Calculated properties

Calculations on AlAs (F-43m) (tensile loading in the [111] direction, uniaxial stress state) with r2SCAN yield an interatomic distance of the most elongated Al-As neighbor pair at 0% strain in tension of 2.457 angstrom, an interatomic distance of the most elongated Al-As neighbor pair at 1% strain in tension of 2.471 angstrom, an interatomic distance of the most elongated Al-As neighbor pair at 2.5% strain in tension of 2.494 angstrom, an interatomic distance of the most elongated Al-As neighbor pair at 5% strain in tension of 2.536 angstrom, an interatomic distance of the most elongated Al-As neighbor pair at 7.5% strain in tension of 2.585 angstrom and an interatomic distance of the most elongated Al-As neighbor pair at 10% strain in tension of 2.641 angstrom.